Computed values

DFT-LDA gives InAl2NP2(100) (space group I-4m2) (film thickness 9.4 Å) an ionization potential (IP) of 5.0 eV.
HSE12s gives Na2Li2NpO5(010) (space group Cm) (film thickness 9.0 Å) an ionization potential (IP) of 5.6 eV.
HISS gives SrV3O8(110) (space group C2/m) (film thickness 14.0 Å) an ionization potential (IP) of 7.4 eV.
r²SCAN+D4 gives a sheet of AsP (space group P21/m) (3 layers) an ionization potential (IP) of 5.2 eV.
r2SCAN meta-GGA predicts that Ag3PTe4(100) (space group Pmn2_1) (film thickness 13.0 Å) has an ionization potential (IP) of 4.6 eV.
vdW-DF-cx gives RhAsTe(001) (space group P2_13) (film thickness 12.3 Å) an ionization potential (IP) of 4.7 eV.
r2SCAN meta-GGA gives PbVO3Cl(001) (space group Pnma) (film thickness 7.1 Å) an ionization potential (IP) of 7.7 eV.
DFT (PBEsol) gives β-UCdO4(010) (film thickness 14.1 Å) an ionization potential (IP) of 6.8 eV.